Calculated properties

Calculations on the gas-phase reaction SbCl2I → SbCl2 + I with PBE0-D3(BJ) yield a Sb-I distance to the leaving ligand in the reactant of 2.706 Å, a total Wiberg-Mayer bond order to the leaving ligand of 0.98, a relaxed force constant of the bond that breaks of 149 N/m, a Bader charge on the leaving ligand in the reactant of -0.33 e and an electronic dissociation energy to unrelaxed fragments of 245 kJ/mol.